Calculated properties

Crystal & System & Functional & Remark & Result \\
\hline
methylated amorphous SiO2 with 2.8 Si-CH3/nm² and 1.4 OH/nm² (model of SiOCH) & benzenethiol adsorbed, 1.45 nm² cell, gas at 10 Pa & transition-state theory on r2SCAN+rVV10 & not checked against measurements; one patch of a glass that a learned potential made; the slab may have a lower form & log10(θ) at adsorption-desorption equilibrium for the intact molecule, 250 °C, reactions ignored -6.0 \\
the aqueous cleavage of the Si-N bond of Si(OH)3-N(CH3)2 (a cluster model of SiCN) by HF & 3 further explicit waters, etchant at 1 mol/L, associative path & LC-ωPBE-D3(BJ)/SMD//B3LYP-D4 & this method missed its lab check; the change with temperature is unreliable; ωB97M-V's Si-N barriers are far below those from measured etch rates & log10(k_Eyring/s⁻¹) per bond at 80 °C with 1 mol/L etchant 9.7 \\
Pca2₁ Hf0.5Zr0.5O2 with 12.5% Sn on the cation sites & stress-free, one quasi-random Hf14Zr14Sn4O64 cell & r2SCAN & not checked against measurements & a-axis lattice constant 5.292 angstrom; unit-cell dimension along the b axis 5.042 angstrom; c 5.086 angstrom \\
amorphous multicomponent oxide with In, Ga and Zn cations in a mole ratio of 4:2:3 & Zn atom (neighbours O at 1.88, 1.90 and 1.98 Å; H at 1.75 Å; nearest metal Ga at 2.98 Å; 1.75 Å from the defect) at an O vacancy holding one H (charge 0; as H on metal; the missing O was bonded to 2 In and 1 Zn; nearest metals In at 1.8 Å, Zn at 2.0 Å, In at 2.2 Å, In at 3.5 Å and Ga at 3.5 Å) & r2SCAN & a learned potential made the glass; it may ionize in a larger cell; this form is never the stable one in HSE06 & spin-up minus spin-down s-electron count in the atomic PAW sphere 0.005 electrons; p contribution to the atom's net spin in its projector augmented-wave (PAW) sphere 0.025 electrons; d spin density integrated over the atom's PAW sphere 0.021 electrons \\